First-principles data

As8 Au5 Pt3 Sr8 in No. 38 was studied in MACE-MPA-0 (machine-learned potential), where its volume equals 24.8 Å³ per atom.

ordered CdTe₀.₂₅Se₀.₅S₀.₂₅ in No. 111 was studied in Stillinger-Weber (force field), where its volume equals 28.4 Å³ per atom.

Within r2SCAN, the (001) surface of stishovite (SiO2) in P42/mnm (8.0 Å film) is found to have an electron affinity of 3.83 eV. In experiments on SiO2 (amorphous), the electron affinity is 0.9 eV (300 K, approximate).

Within SevenNet-0 (machine-learned potential), Ge1 Ni1 Pt1 Si1 in No. 31 is found to have a bulk modulus of 140 GPa.

The (0001) surface of Mn3Sn in P63/mmc (8.6 Å film) was studied in PBE, where its mean distance to the nearest neighbour equals 2.562 Å, its distance between the film's outermost nuclei equals 7.059 Å and its shortest distance between two atoms equals 2.455 Å.

Within PBEsol, Bi on the Se site (Bi_Se) (site 2 of 5) in ordered HfSnS₁.₅Se₂.₅ in No. 6 (substitution level 1/10) (remark: doubtful: it includes the strain energy of another functional's geometry) is found to have a substitution energy of 1.06 eV.

HfCoNiSi2 in I-4m2 was studied in PBE, where its lowest optical phonon at the zone centre (negative if imaginary) equals 134.4 cm⁻¹.

Within PBE+D3(BJ), an isolated sheet of Pt1 S8 Sn2 V1 in No. 3 (2-layer slab) is found to have a net moment of 0.08 μB per atom.